Computed values

## GaN (P63mc, hexagonal), recoiling Ga atom, wurtzite phase, recoil atom with 4 N bonds, 192-atom simulation cell, 0 K, recoil direction [-0.7 1 -0.3 0.12] at 50° to a bonded neighbour, trajectory missing the Ga atom 3.1 Å ahead by 0.8 Å
r2SCAN molecular dynamics results
largest single-atom E_kin excluding the struck atom, following a recoil of 11.9 eV: 2.5 eV
largest single-atom E_kin excluding the struck atom, following a recoil of 14.3 eV: 2.6 eV
largest single-atom E_kin excluding the struck atom, following a recoil of 17.2 eV: 3.1 eV
largest single-atom E_kin excluding the struck atom, following a recoil of 20.6 eV: 4.0 eV
largest single-atom E_kin excluding the struck atom, following a recoil of 24.8 eV: 5.2 eV
largest single-atom E_kin excluding the struck atom, following a recoil of 29.7 eV: 6.5 eV

## rhombohedral Bi2Te3 (R-3m), Re on Bi's site
DD-RSH-CAM results
remark: spin-orbit coupling matters here, and is left out; less sure for a partly filled d or f shell; this method missed its lab check
E(0/+) - E_VBM: 0.61 eV
E_CBM - E(0/+): 0.09 eV